First-principles data

Q: What does PBEsol ΔSCF on r2SCAN+rVV10 geometries give for a surface Ti atom (bonded to 5 N, and to O of the adsorbate; 0.1 Å below the adsorbate-free surface's top heavy atom) beside intact adsorbed acetic acid on bare (100) face of TiN (0.86 nm⁻² coverage) (remark: its lab check passed, but had no case like this; its calibration, in a metal, may not carry over)?
A: The binding energy E_b of the titanium 2p3/2 level with respect to the Fermi energy after calibration to one experimental line is 454.91 eV.

Q: What does RPBE ΔSCF on r2SCAN+rVV10 geometries give for a surface Ti atom (bonded to 8 Si, and to O of the adsorbate; level with the adsorbate-free surface's top heavy atom) beside intact adsorbed H2O on clean C54 TiSi2(001) surface (0.64 nm⁻² coverage) (remark: its lab check passed, but had no case like this; the thin slab distorts; the surface is metastable, as it has a lower form; its calibration, in a metal, may not carry over)?
A: The binding energy E_b of the titanium 2p3/2 level with respect to the Fermi energy after calibration to one experimental line is 453.99 eV.